We ran rev-vdW-DF2 on Co(iPr-amd)2 adsorbed on Co/Si-terminated CoSi(100) precovered with 14.1 Si per nm² (1.56 nm² cell, iPr-amd: N,N'-diisopropylacetamidinate) and found that its minimum adsorbate–surface Co–Si distance is 2.22 Å, its d_max(C-C) within the adsorbate is 1.54 Å, its length of the longest Co-N bond within the adsorbed species is 1.98 Å and its length of the longest C-N bond within the adsorbed species is 1.46 Å.